DFT results

Task: estimate the r2SCAN+rVV10 result for tetragonal (P42/nmc) HfO2 with Ca on 9.38% of the cation sites and compensating vacancies on 4.69% of the O sites (stress-free, one quasi-random Hf29Ca3O61 cell) (remark: the tetragonal cell is distorted, and is tetragonal only on average; nearer to cubic than to tetragonal).
Answer: calculated density 9.808 g/cm³

Task: estimate the dielectric-dependent range-separated hybrid r2SCAN result for substitutional O on the S site in a freestanding puckered SnS monolayer (remark: the defect holds the carrier little better than the perfect sheet does; one charge is never the lowest in HSE06 (negative U); such values missed their lab check).
Answer: ε(1+/0) − Ev 0.06 eV, Ec − ε(1+/0) 3.02 eV, ε(+1/0) vs. vacuum -5.61 eV, ε(0/1-) − Ev 2.94 eV, Ec − ε(0/1-) 0.14 eV and ε(0/-1) vs. vacuum -2.73 eV

Task: estimate the RPBE//rev-vdW-DF2 result for C2H2 adsorbed on the W (110) facet (remark: the same calculation in rev-vdW-DF2 missed its lab check on binding energies).
Answer: free energy of adsorption with harmonic vibrational contributions at 200 °C and 10 Pa -2.58 eV, free energy of adsorption with harmonic vibrational contributions at 300 °C and 10 Pa -2.32 eV and free energy of adsorption with harmonic vibrational contributions at 400 °C and 10 Pa -2.06 eV

Task: estimate the ωB97M-V//ωB97X-D3(BJ) result for the gas-phase dissociative electron attachment e⁻ + Ta(OEt)4 → Ta(OEt)3⁻ + OEt (remark: not checked against measurements; a structure keeps a stray imaginary mode).
Answer: 0 K thermochemical threshold energy 4.14 eV